DFT results

Rb2Mg3Br8 (C2/m) by r2SCAN+rVV10 → b-axis hole effective mass 1.9 m_0, hole mass 2° off the c-axis 5.9 m_0, effective mass of holes at 2° to the bc-plane normal 16 m_0